When the gas-phase dissociation Si2Me6 → SiMe2(SiMe3) + CH3 is calculated with PBE0-D3(BJ)//ωB97X-D3(BJ) (remark: not checked against measurements), the bond dissociation energy (BDE) at 0 K is 3.60 eV.
We ran PBEsol Born charges on the cell's unreacted Ge-H bonds (4, held in place) around the step O-H* + Hf(NEtMe)4 → O-Hf(NEtMe)3* + HNEtMe on Ge(100)-(2×1):H,OH (one of each per dimer, OH at the same end of every dimer in a row) (simulation cell of 1.3 nm²) (remark: not checked against measurements; rough, from few k-points) and found that its summed IR stretch intensity (before the step, E ⊥ surface) is 77 km/mol.